{"formula": "O_i point defect near the interface of a-Al2O3 on a-In3GaZn2O8", "case": "6.2 Å into amorphous In3GaZn2O8 from interface 2, bonded to 1 In + 2 O at charge +2 and to 2 In + 1 Zn at charge -2", "xc": "HISS", "remark": "one site in one model; a metastable level in HSE06; the same calculation in HSE06 missed its lab check", "Fermi level above the amorphous In3GaZn2O8 VBM at which charge states +1 and 0 have equal formation energy [eV]": 1.54}
{"formula": "substitutional zinc (Zn_Hf) near the interface in an amorphous HfO2-on-In3GaZn2O8 stack, both layers amorphous", "case": "at a depth of 5.4 Å in amorphous HfO2 from interface 1, 6-fold coordinated by O", "xc": "HISS", "remark": "one site in one model; involves a charge at which the stack's own anions bond to each other; the same calculation in HSE06 missed its lab check", "Fermi level above the amorphous In3GaZn2O8 VBM at which charge states 0 and -2 have equal formation energy [eV]": 1.73}